When C on N's site next to Mg on B's site in BN in F-43m (charge -1, spin 1/2, about C3v symmetry) is calculated with r²SCAN on HSE06 geometries, the total net spin on boron atoms is 0.01 electrons, the total net spin on carbon atoms is 0.64 electrons, the total net spin on magnesium atoms is 0.09 electrons and the total net spin on nitrogen atoms is 0.26 electrons.
When an isolated slab with 6 metal-atom layers built from bulk P21/c HfO2 in the (001) orientation (2×1 cell, bare, 1 Zr_Hf per 53 Å² cell, dopants in the outermost cation layer) is calculated with one-shot HSE06 on r²SCAN+rVV10 orbitals and geometries (remark: not checked against measurements), the solution energy (taking up monoclinic ZrO2 and giving off monoclinic HfO2) is -0.135 eV per Zr.
We ran DD-PBE0 on hydrogen interstitial defect in a-In-Nb-O, In/Nb = 5/1 (mean across sites) (remark: a learned potential made the glass; not checked against measurements) and found that its Ea,min (single proton hop to another O, q = +1) is 0.67 eV.
We ran r²SCAN with half a core hole on an O atom (neighbours Ga at 1.91 Å (which has 4 O), Zn at 1.97 Å (4 O), Zn at 2.09 Å (4 O), Zn at 2.21 Å (4 O)) in amorphous Ga-Zn mixed oxide with a molar Ga-to-Zn ratio of 1:2 (pristine, quenched model 5, 1 eV broadening, energies calibrated against the measured ZnO peak) (remark: such values missed their lab check; a learned potential made the glass) and found that its O K-edge absorption threshold (taken at a cross-section of 0.25 Mb) is 532.40 eV, its absorption-weighted mean photon energy ⟨E⟩ at the O K edge from 528 to 548 eV is 538.59 eV, its energy position of peak 1 of 3 in the O K-edge X-ray absorption near-edge structure is 535.0 eV, its O K-edge absorption peak energy (2nd of 3 peaks) is 537.2 eV and its O K-edge XAS peak energy E_peak (3rd of 3) is 541.5 eV.
We ran PBE0-D3(BJ)//ωB97X-D3(BJ) on the gas-phase reaction Ga(C2H5)3 + PH3 → Ga(C2H5)2(PH2) + C2H6 and found that its 298 K reaction enthalpy is -75.4 kJ mol⁻¹.
We ran HSE on a Mo_{Zr} center in m-ZrO2 (charge -1, spin 3/2, about C1 symmetry, nucleus: O with 3 Zr at 2.09 to 2.16 Å, 2.73 Å from the atom with the most spin) and found that its isotropic ¹⁷O hyperfine constant A_iso is -10.7 MHz, its anisotropic ¹⁷O hyperfine coupling constant b (A∥ = a + 2b) is -1.64 MHz, its ¹⁷O quadrupolar coupling constant CQ is 1.64 MHz, its nuclear quadrupole coupling asymmetry η is 0.42, its site spin magnetisation (Voronoi-cell integration) is 0.046 electrons and its s-projected spin magnetization within the atom's PAW sphere is 0.004 electrons.
We ran r²SCAN on defect-free CsCl-type RhAl (mode I loading normal to (111) at 0 K, fixed cross-section, no shear, slip suppressed by the minimum cell size, tension positive) and found that its tensile stress at 0% strain is 0.0 GPa, its tensile stress at 3% strain is 9.9 GPa, its tensile stress at 6% strain is 17.1 GPa, its tensile stress at 9% strain is 22.2 GPa, its tensile stress at 12% strain is 25.7 GPa and its tensile stress at 15% strain is 28.1 GPa.
When the reaction O-H* + WF6 → O-WF5* + HF (first ligand exchange) on hydroxylated α-Al2O3(0001) surface bearing 5.1 terminal OH and 5.1 bridging OH per nm² (A_cell = 1.37 nm²) is calculated with transition-state theory on rev-vdW-DF2//r²SCAN+rVV10 (remark: r2SCAN+rVV10 missed its lab check on barriers; a lower path may exist), the log10 of the reaction rate per free site (s⁻¹) from the gas phase at 1 Torr and 100 °C is 1.1, the log10 of the reaction rate per free site (s⁻¹) from the gas phase at 1 Torr and 200 °C is 1.0, the log10 of the reaction rate per free site (s⁻¹) from the gas phase at 1 Torr and 300 °C is 0.9, the log10 of the reaction rate per free site (s⁻¹) from the gas phase at 1 Torr and 400 °C is 0.9, the log10 of the first-order rate constant in s⁻¹ for barrier crossing from the adsorbed state at 100 °C is 4.0 and the log10 of the first-order rate constant in s⁻¹ for barrier crossing from the adsorbed state at 200 °C is 5.9.
We ran optB88-vdW//rev-vdW-DF2 on O3 on Ru(0001) with 1.3 DMBD nm⁻² preadsorbed (1.59 nm² cell, dmbd: 2,3-dimethylbutadiene) (remark: the same calculation in rev-vdW-DF2 missed its lab check on clean surfaces; includes a transfer of charge that depends on the cell, and is probably overstated; an adsorbed state may be short-lived; only a state on top of the layer, and a chemisorbed one may have been missed; it may split as it lands) and found that its adsorption energy E_ads (negative = bound) is -0.88 eV.
When Zr_{In}-Mg_{In} in bixbyite In2O3 in Ia-3 (lowest-energy configuration for each charge state) is calculated with DD-r²SCAN (remark: not checked against measurements), the Ω_rel for q = +1 with EF at the valence-band maximum is -3.2 Å^3 and the relaxation volume (charge state +1, electron reservoir at the CBM) is 2.5 Å^3.
We ran r²SCAN+rVV10 on wurtzite AlN with Mg on 12.5% of the cation sites and W on 4.17% of the cation sites (stress-free, one quasi-random Al40Mg6W2N48 cell) and found that its mean net Bader charge of Mg is 1.70 e.
When the gas-phase reaction Hf(CH3O)(OH)3 + H2O → Hf(OH)4 + CH3OH is calculated with transition-state theory with Eckart tunneling on PW6B95-D3(BJ)//ωB97X-D3(BJ) (remark: the same calculation in ωB97M-V missed its lab check on rates; overstated, as the saddle lies below the reactants), the log10 k_HPL at 100 °C (k in cm³/molecule/s) is -14.7, the log10 k_HPL at 200 °C (k in cm³/molecule/s) is -14.6, the log10 k_HPL at 300 °C (k in cm³/molecule/s) is -14.5 and the log10 k_HPL at 400 °C (k in cm³/molecule/s) is -14.4.